Computed values

At the DFT (r2SCAN) level, Hf₂GaN [R-3m, #166] shows an energy of formation of -1.22 eV per atom.

According to HSE06+D3, rhombohedral Sb₂Te₃ [R-3m, #166] (+3.6% shear strain between [11-20] and [1-100]) has a mean distance to the nearest neighbour of 2.998 Å, a shortest distance from Te to its first shell of neighbours of 2.962 Å and a longest distance from Te to its first shell of neighbours of 3.154 Å.

At the DFT (PBEsol) level, LaFe4Al8 [I4/mmm] (at 5 GPa) shows a volume of 14.2 Å³ per atom.

According to rVV10, Mo₂SnS₂Se₄ [P3m1, #156] has a density of 5.657 g/cm³, a mean distance to the nearest neighbour of 2.594 Å, a lattice constant a of 3.461 Å, a lattice constant c of 19.54 Å and a mean distance from the Sn site to its 6 nearest neighbours of 2.598 Å.

According to DFT (r2SCAN), VNbWRu₃ [P4mm, #99] (+0.8% biaxial strain in the (001) plane) has a density of states within about 0.2 eV of the Fermi level of 0.860 states/eV per atom, an energy relative to the unstrained cell of 1.779 meV/atom and a mean in-plane stress, positive in tension of 2.601 GPa.

At the DFT (r2SCAN) level, NaNdO₂ [R-3m, #166] (at 9 GPa) (remark: doubtful: the cells may be in different spin or electronic states, so their differences needn't come from the stated change) shows a largest spin moment on one atom of 2.670 μB.

At the MGGAC level, orthorhombic PbO (+3.6% biaxial strain in the (100) plane, other dimensions held) shows a hole mass (harmonic mean over directions) of 7.170 m_e.

According to DFT (r2SCAN), Si3C2Ge [C222] (at 9 GPa) has a lattice constant a of 4.646 Å, a lattice constant b of 13.91 Å, a lattice constant c of 4.691 Å, a density of 3.964 g/cm³, a mean distance to the nearest neighbour of 1.969 Å and a shortest distance from Ge to its first shell of neighbours of 2.219 Å.

According to DFT (PBEsol), Ta₄Ru₂NiAl₉ [P4mm, #99] has a volume of 15.0 Å³ per atom.

At the PET-OMat-S (machine-learned potential) level, Al3PAs2 [I-4m2] shows a lowest optical phonon at the zone centre (negative if imaginary) of 89.88 cm⁻¹.

According to SOGGA, Ca₂MgGeN [P4/mmm, #123] has an elastic constant C44 of 60.51 GPa, a Poisson's ratio (Hill average) of 0.209, a longitudinal speed of sound in a polycrystal of 6.305 km/s, a transverse speed of sound in a polycrystal of 3.825 km/s and an elastic Debye temperature of 469.0 K.

According to PET-MAD-S 1.6 (machine-learned potential), Ba2Au4CuGe3 [P-4m2] has a volume of 22.2 Å³ per atom.

According to r²SCAN+D3(BJ), CCl₃F₃Ge [C2/m, #12] (+3% uniaxial strain along [100], other dimensions held) has an energy relative to the unstrained cell of 0.795 meV/atom and a uniaxial stress, positive in tension of 0.339 GPa.

According to MACE-MPA-0 (machine-learned potential), In₄NP₂As [P3m1, #156] has a bulk modulus of 64 GPa.

At the DFT (PBEsol) level, BeMnO₂ [I-42d, #122] (remark: not the ground state) shows a lowest optical phonon at the zone centre (negative if imaginary) of 178.6 cm⁻¹.

According to Stillinger-Weber (force field), Cd₂HgSSe₂ [Cmc2₁, #36] has a shear modulus (Hill average) of 29.13 GPa, a Young's modulus (Hill average) of 74.61 GPa, a Poisson's ratio (Hill average) of 0.280, a longitudinal speed of sound in a polycrystal of 3.877 km/s, a transverse speed of sound in a polycrystal of 2.142 km/s and an elastic Debye temperature of 237.4 K.